DFT results

| Crystal | Space group | System | Method | Remark | Result |
|---|---|---|---|---|---|
| alpha-Sn | - | - | TM | - | mean density of states in a window of roughly ±0.4 eV centred on E_F 0.071 states/eV per atom |
| PbC4O4 | I41/amd | neutral vacancy on the C sublattice (3-fold site), 36-site supercell, all Δμ = 0 relative to the elemental phases | HSE06 | - | energy of formation 1.75 eV |
| Rh5Pt4 | I4/mmm | - | PET-OMat-S (machine-learned potential) | - | E_form -0.03 eV per atom |
| Ba2SnTe3 | C2/c | (001) facet, 18.1 Å slab | HSE06 | - | E_vac − E_VBM 4.23 eV |
| BaRuRhP2 | I-4m2 | - | HSE06 | - | mean density of states in a window of roughly ±0.4 eV centred on E_F 0.292 states/eV per atom |
| La4SbSe2S | Imma | (110) facet, 9.1 Å slab | HISS | doubtful: it includes the strain energy of another functional's geometry | surface energy γ 0.49 J/m² |
| InGaAs2 | - | (110) film, approx. thickness 8 Å, P instead of the outermost As | HISS+SOC | - | E_vac − E_VBM 5.78 eV |
| Ca2Au4AgAl3 | P-4m2 | neutral interstitial O, 30-site supercell, all Δμ = 0 relative to the elemental phases | LDA | doubtful: it includes the strain energy of another functional's geometry | energy of formation -4.02 eV |